DFT results

## CdZn2SSe2 (Cm), (010) surface, 4.1 Å film
HSE06+D3(BJ) results
theoretical smallest direct gap: 3.293 eV

## ordered SnSi₁.₅Ge₁.₅C(112̄0) surface (No. 160), thickness t = 3.7 Å
DFT (r2SCAN) results
electron affinity: 4.4 eV

## rutile GeO2 (P42/mnm), Sb substituting for Ge, 1 in 8
DFT (PBEsol) results
remark: doubtful
substitution energy: 2.6 eV

## ordered Sn₀.₅Ge₀.₅O₂(010) surface (No. 14), thickness t = 7.0 Å
PW91 results
electron affinity: 6.3 eV

## Mo₅B₂Si (No. 69), C_B, site fraction 1/8
DFT (LDA) results
remark: doubtful: it includes the strain energy of another functional's geometry
substitution energy: 1.7 eV

## Ca₃S₂Se(112̄0) surface (No. 187), thickness t = 10.0 Å
DFT (r2SCAN) results
theoretical smallest direct gap: 2.506 eV

## Hg2Mg3ZnSe6 (P1)
RPBE results
remark: doubtful
hole mass (harmonic mean over directions): 0.311 m_e

## As₂Se₃ (No. 12), free-standing 2D crystal, 1 ML
PET-OMAD-S+D3(BJ) (machine-learned potential) results
cleavage energy: 0.8 J/m2

## Al₃NAs₂(100) surface (No. 119), thickness t = 5.6 Å
DFT (PBE) results
mean distance to the nearest neighbour: 2.168 Å
distance between the film's outermost nuclei: 4.574 Å
shortest distance between two atoms: 1.891 Å

## ordered WGe₀.₅Si₁.₅, slab model of the (010) surface, thickness ≈ 12 Å, indexed as {110} in the underlying tetragonal cell, Hf substituted for the outermost Ge
DFT (PBEsol) results
density of states within about 0.2 eV of the Fermi level: 0.666 states/eV per atom

## In2GeSiO7 (Cm)
DFT (LDA) results
hole mass (harmonic mean over directions): 2.019 m_e

## TiSiC₂ (No. 160), neutral V_Ti, 28 atoms per supercell
DFT (PBEsol) results
remark: doubtful
theoretical widest gap near the Fermi level: 0.302 eV